cubic boron nitride in F-43m, antisite B on the N sublattice (B_N), charge +1, spin 1/2, about Cs symmetry, nucleus: B with 3 N at 1.52 to 1.58 Å and 1 B at 1.61 Å, 1.61 Å from the atom with the most spin, mean of 2 alike; PBEsol on HSE06 geometries (remark: the ground state is unsure); ¹¹B isotropic HFCC 6.90 MHz; ¹¹B anisotropic hyperfine constant b (A∥ = a + 2b) 5.40 MHz; ¹¹B quadrupolar coupling constant CQ -1.57 MHz; spin-up minus spin-down electron count in the atom's Voronoi cell 0.043 electrons